Calculated properties

RPBE run on H diffusion along the symmetric tilt grain boundary of hcp Ru with boundary plane (11-24) and tilt axis [1-100] (remark: the same calculation in r2SCAN missed its lab check) finished: activation energy for migration of interstitial H along [1-100] = 0.70 eV, activation energy for migration of interstitial H along [22-4-3] = 0.62 eV
r2SCAN on HSE06 geometries run on sinoite (Si2N2O), Sc dopant on a Si site, charge 0, spin 1/2, about C1 symmetry, nucleus: N with 3 Si at 1.72 to 1.73 Å, 2.76 Å from the atom with the most spin (remark: in a test radical the isotropic part was over 25% off the all-electron value) finished: isotropic hyperfine parameter A_iso of ¹⁴N = 2.46 MHz, ¹⁴N anisotropic hyperfine constant b (A∥ = a + 2b) = 2.99 MHz
PBEsol run on AlN, layered hexagonal, buckling suppressed by constraint, cation-site dopants Sr (12.5%) and Ti (12.5%), stress-free, one quasi-random Al36Sr6Ti6N48 cell (remark: not checked against measurements) finished: energy difference from the wurtzite phase, E − E_wurtzite = 171.4 meV per formula unit
r2SCAN on r2SCAN+rVV10 geometries run on adsorbate-free W(110), intact adsorbed Ta(NMe2)5, coverage 0.88 per nm² (remark: partly dissociated, with a bond stretched by over 18%; at best metastable, as a reacted form is lower) finished: work function after adsorption = 3.07 eV